Calculated properties

## Ba2STe in R3m, No. 160
DFT-PBEsol results
softest optical mode frequency at q = 0 (negative if unstable): 69.52 cm⁻¹
mean phonon thermal conductivity κ_ph at a temperature of 300 K: 2.436 W m-1 K-1
300 K lattice thermal conductivity (LTC) transverse to the c axis: 2.316 W m-1 K-1
lattice thermal conductivity κ_L along c at 300 K: 2.676 W m-1 K-1
Tr(κ_L)/3 at 300 K with zero isotopic mass variance: 2.458 W m-1 K-1

## TiNbMoCu in F-43m, No. 216
DFT-PBEsol results
softest optical mode frequency at q = 0 (negative if unstable): 173.2 cm⁻¹

## CsAlTe2 in C2, on the lattice of CsGaTe2
DFT-PBEsol results
softest optical mode frequency at q = 0 (negative if unstable): 20.00 cm⁻¹
⟨ε_∞⟩: 4.354
n_avg (long-wavelength limit, mean over directions): 2.087

## VGa in Cmcm, No. 63, with the lattice vectors of TaGa
DFT-HSE06 results
softest optical mode frequency at q = 0 (negative if unstable): -42.53 cm⁻¹

## Ru5Pb3 in Cmmm, No. 65
PET-OMat-S (machine-learned potential) results
softest optical mode frequency at q = 0 (negative if unstable): 48.20 cm⁻¹

## MgZn2Ge3As6 in C2, No. 5, with the lattice vectors of Zn2CdGe3As6
DFT-r2SCAN results
softest optical mode frequency at q = 0 (negative if unstable): 72.95 cm⁻¹

## Cs2FeCdC6N6 in Fm-3m, No. 225, at p = 8 GPa
DFT-PBEsol results
softest optical mode frequency at q = 0 (negative if unstable): -139.8 cm⁻¹

## Cd4Hg3S6Se in R3m, No. 160, at p = 1 GPa
DFT-PBEsol results
softest optical mode frequency at q = 0 (negative if unstable): 15.50 cm⁻¹

## Mg2HfZn3 in P4/mmm, No. 123
PET-MAD-S 1.6 (machine-learned potential) results
softest optical mode frequency at q = 0 (negative if unstable): 87.13 cm⁻¹

## I2Br in C2, +2% uniaxial strain along [010]
vdW-DF-C09 results
softest optical mode frequency at q = 0 (negative if unstable): 34.58 cm⁻¹

## RbBrF in I4/mmm, No. 139
DFT-r2SCAN results
softest optical mode frequency at q = 0 (negative if unstable): 41.32 cm⁻¹

## Ga7P5Sb2 in R3m, No. 160
DFT-PBEsol results
softest optical mode frequency at q = 0 (negative if unstable): 31.21 cm⁻¹
mean phonon thermal conductivity κ_ph at a temperature of 300 K: 19.22 W m-1 K-1
300 K lattice thermal conductivity (LTC) transverse to the c axis: 23.10 W m-1 K-1
lattice thermal conductivity κ_L along c at 300 K: 11.47 W m-1 K-1
Tr(κ_L)/3 at 300 K with zero isotopic mass variance: 19.86 W m-1 K-1